Computed values

## Hf2BTe MAX phase, spin-orbit: if heavy
the Boltzmann equation for a metal (on r2SCAN's electron-phonon coupling, with PBEsol's spin-orbit correction) results
phonon-limited resistivity at 300 K in r2SCAN, with any correction for spin-orbit coupling: 32.21 μΩ cm
phonon-limited resistivity at 300 K along the best direction: 28.01 μΩ cm
ratio of the highest to the lowest resistivity by direction: 1.64
mean free path of electrons at 300 K in r2SCAN, with any correction for spin-orbit coupling: 5.4 nm
Drude lifetime of the electrons at 300 K in r2SCAN, with any correction for spin-orbit coupling: 9.3 fs
resistivity at 300 K of a square wire 8 nm wide in r2SCAN, with any correction for spin-orbit coupling: 41.8 μΩ cm

## Nb4As3Se in P-6m2, spin-orbit: if heavy
phonons alone in r2SCAN, at 300 K results
phonon-limited resistivity at 300 K in r2SCAN, with any correction for spin-orbit coupling: 24.60 μΩ cm
mean free path of electrons at 300 K in r2SCAN, with any correction for spin-orbit coupling: 10.4 nm

## VMo2 in P-3m1, spin-orbit: if heavy
phonons alone in r2SCAN, at 300 K results
phonon-limited resistivity at 300 K in r2SCAN, with any correction for spin-orbit coupling: 5.29 μΩ cm
mean free path of electrons at 300 K in r2SCAN, with any correction for spin-orbit coupling: 15.5 nm

## YSc3V2B12 in P6/mmm, spin-orbit: if heavy
phonons alone in r2SCAN, at 300 K results
phonon-limited resistivity at 300 K in r2SCAN, with any correction for spin-orbit coupling: 22.03 μΩ cm
mean free path of electrons at 300 K in r2SCAN, with any correction for spin-orbit coupling: 10.3 nm

## Li5Ga2Al2 in P-3m1, spin-orbit: if heavy
phonons alone in r2SCAN, at 300 K results
phonon-limited resistivity at 300 K in r2SCAN, with any correction for spin-orbit coupling: 11.75 μΩ cm
mean free path of electrons at 300 K in r2SCAN, with any correction for spin-orbit coupling: 18.4 nm

## β-PdZn in P4/mmm, spin-orbit: if heavy
phonons alone in r2SCAN, at 300 K results
phonon-limited resistivity at 300 K in r2SCAN, with any correction for spin-orbit coupling: 3.86 μΩ cm
mean free path of electrons at 300 K in r2SCAN, with any correction for spin-orbit coupling: 31.4 nm

## WMo2Tc3Al in P4/mmm, spin-orbit: if heavy
the Boltzmann equation for a metal (on r2SCAN's electron-phonon coupling, with PBEsol's spin-orbit correction) results
phonon-limited resistivity at 300 K in r2SCAN, with any correction for spin-orbit coupling: 21.31 μΩ cm
phonon-limited resistivity at 300 K along the best direction: 15.05 μΩ cm
ratio of the highest to the lowest resistivity by direction: 8.38
mean free path of electrons at 300 K in r2SCAN, with any correction for spin-orbit coupling: 12.4 nm
Drude lifetime of the electrons at 300 K in r2SCAN, with any correction for spin-orbit coupling: 15.4 fs
resistivity at 300 K of a square wire 8 nm wide in r2SCAN, with any correction for spin-orbit coupling: 25.5 μΩ cm

## MoTcAlB2 in Cmcm, spin-orbit: if heavy
phonons alone in r2SCAN, at 300 K results
phonon-limited resistivity at 300 K in r2SCAN, with any correction for spin-orbit coupling: 33.28 μΩ cm
mean free path of electrons at 300 K in r2SCAN, with any correction for spin-orbit coupling: 7.5 nm

## Li2Pd5In2 in P4/mmm, spin-orbit: if heavy
phonons alone in r2SCAN, at 300 K results
phonon-limited resistivity at 300 K in r2SCAN, with any correction for spin-orbit coupling: 10.95 μΩ cm
mean free path of electrons at 300 K in r2SCAN, with any correction for spin-orbit coupling: 15.8 nm

## TaWPS in Pmm2, spin-orbit: if heavy
the Boltzmann equation for a metal (on r2SCAN's electron-phonon coupling, with PBEsol's spin-orbit correction) results
phonon-limited resistivity at 300 K in r2SCAN, with any correction for spin-orbit coupling: 24.41 μΩ cm
phonon-limited resistivity at 300 K along the best direction in r2SCAN, with any correction for spin-orbit coupling: 18.30 μΩ cm
ratio of the highest to the lowest resistivity by direction in r2SCAN, with any correction for spin-orbit coupling: 1.86
mean free path of electrons at 300 K in r2SCAN, with any correction for spin-orbit coupling: 4.9 nm
Drude lifetime of the electrons at 300 K in r2SCAN, with any correction for spin-orbit coupling: 7.7 fs
resistivity at 300 K of a square wire 8 nm wide: 27.1 μΩ cm

## Ni3CuAl5 in R3m, spin-orbit: if heavy
phonons alone in r2SCAN, at 300 K results
phonon-limited resistivity at 300 K in r2SCAN, with any correction for spin-orbit coupling: 8.87 μΩ cm
mean free path of electrons at 300 K in r2SCAN, with any correction for spin-orbit coupling: 14.7 nm

## Ni2Cu3Zn4Ga in P4/mmm, spin-orbit: if heavy
phonons alone in r2SCAN, at 300 K results
phonon-limited resistivity at 300 K in r2SCAN, with any correction for spin-orbit coupling: 6.55 μΩ cm
mean free path of electrons at 300 K in r2SCAN, with any correction for spin-orbit coupling: 13.7 nm

## CuAl3Se in P-3m1, spin-orbit: if heavy
phonons alone in r2SCAN, at 300 K results
phonon-limited resistivity at 300 K in r2SCAN, with any correction for spin-orbit coupling: 28.00 μΩ cm
mean free path of electrons at 300 K in r2SCAN, with any correction for spin-orbit coupling: 8.9 nm

## Nb2CAs MAX phase in P63/mmc, spin-orbit: if heavy
phonons alone in r2SCAN, at 300 K results
phonon-limited resistivity at 300 K in r2SCAN, with any correction for spin-orbit coupling: 18.09 μΩ cm
mean free path of electrons at 300 K in r2SCAN, with any correction for spin-orbit coupling: 7.3 nm

## BaAg4Cd in Cmmm, spin-orbit: if heavy
phonons alone in r2SCAN, at 300 K results
phonon-limited resistivity at 300 K in r2SCAN, with any correction for spin-orbit coupling: 16.93 μΩ cm
mean free path of electrons at 300 K in r2SCAN, with any correction for spin-orbit coupling: 8.7 nm

## Nb5Be2Si in I4/mcm, spin-orbit: if heavy
phonons alone in r2SCAN, at 300 K results
phonon-limited resistivity at 300 K in r2SCAN, with any correction for spin-orbit coupling: 77.41 μΩ cm
mean free path of electrons at 300 K in r2SCAN, with any correction for spin-orbit coupling: 2.5 nm

## ScTiRu2 in P4/mmm, spin-orbit: if heavy
phonons alone in r2SCAN, at 300 K results
phonon-limited resistivity at 300 K in r2SCAN, with any correction for spin-orbit coupling: 4.90 μΩ cm
mean free path of electrons at 300 K in r2SCAN, with any correction for spin-orbit coupling: 23.9 nm

## NaSc2Te4 in P2/m, spin-orbit: if heavy
the Boltzmann equation for a metal (on r2SCAN's electron-phonon coupling, with PBEsol's spin-orbit correction) results
phonon-limited resistivity at 300 K in r2SCAN, with any correction for spin-orbit coupling: 53.48 μΩ cm
phonon-limited resistivity at 300 K along the best direction: 41.81 μΩ cm
ratio of the highest to the lowest resistivity by direction: 2.11
mean free path of electrons at 300 K in r2SCAN, with any correction for spin-orbit coupling: 8.1 nm
Drude lifetime of the electrons at 300 K in r2SCAN, with any correction for spin-orbit coupling: 19.1 fs
resistivity at 300 K of a square wire 8 nm wide in r2SCAN, with any correction for spin-orbit coupling: 66.6 μΩ cm

## YNiCu4 in P-6m2, spin-orbit: if heavy
phonons alone in r2SCAN, at 300 K results
phonon-limited resistivity at 300 K in r2SCAN, with any correction for spin-orbit coupling: 13.41 μΩ cm
mean free path of electrons at 300 K in r2SCAN, with any correction for spin-orbit coupling: 9.6 nm

## YNbB4 in P6/mmm, spin-orbit: if heavy
phonons alone in r2SCAN, at 300 K results
phonon-limited resistivity at 300 K in r2SCAN, with any correction for spin-orbit coupling: 8.63 μΩ cm
mean free path of electrons at 300 K in r2SCAN, with any correction for spin-orbit coupling: 22.9 nm

## LiRu7Rh4 in P3m1, spin-orbit: if heavy
phonons alone in r2SCAN, at 300 K results
phonon-limited resistivity at 300 K in r2SCAN, with any correction for spin-orbit coupling: 13.20 μΩ cm
mean free path of electrons at 300 K in r2SCAN, with any correction for spin-orbit coupling: 5.3 nm

## Ta2W3Sb2 in I4/mmm, spin-orbit: if heavy
the Boltzmann equation for a metal (on r2SCAN's electron-phonon coupling, with PBEsol's spin-orbit correction) results
phonon-limited resistivity at 300 K in r2SCAN, with any correction for spin-orbit coupling: 52.29 μΩ cm
phonon-limited resistivity at 300 K along the best direction: 37.94 μΩ cm
ratio of the highest to the lowest resistivity by direction: 5.66
mean free path of electrons at 300 K in r2SCAN, with any correction for spin-orbit coupling: 5.6 nm
Drude lifetime of the electrons at 300 K in r2SCAN, with any correction for spin-orbit coupling: 13.5 fs
resistivity at 300 K of a square wire 8 nm wide in r2SCAN, with any correction for spin-orbit coupling: 52.1 μΩ cm

## Cs2Au5In8 in P3m1, spin-orbit: if heavy
the Boltzmann equation for a metal (on r2SCAN's electron-phonon coupling, with PBEsol's spin-orbit correction) results
phonon-limited resistivity at 300 K in r2SCAN, with any correction for spin-orbit coupling: 36.19 μΩ cm
phonon-limited resistivity at 300 K along the best direction: 24.19 μΩ cm
ratio of the highest to the lowest resistivity by direction: 201.71
mean free path of electrons at 300 K in r2SCAN, with any correction for spin-orbit coupling: 8.7 nm
Drude lifetime of the electrons at 300 K in r2SCAN, with any correction for spin-orbit coupling: 10.7 fs
resistivity at 300 K of a square wire 8 nm wide in r2SCAN, with any correction for spin-orbit coupling: 38.8 μΩ cm

## SrHf2N3 in P-3m1, spin-orbit: if heavy
the Boltzmann equation for a metal (on r2SCAN's electron-phonon coupling, with PBEsol's spin-orbit correction) results
phonon-limited resistivity at 300 K in r2SCAN, with any correction for spin-orbit coupling: 25.28 μΩ cm
phonon-limited resistivity at 300 K along the best direction: 23.49 μΩ cm
ratio of the highest to the lowest resistivity by direction: 1.27
mean free path of electrons at 300 K in r2SCAN, with any correction for spin-orbit coupling: 7.0 nm
Drude lifetime of the electrons at 300 K in r2SCAN, with any correction for spin-orbit coupling: 8.3 fs
resistivity at 300 K of a square wire 8 nm wide in r2SCAN, with any correction for spin-orbit coupling: 41.0 μΩ cm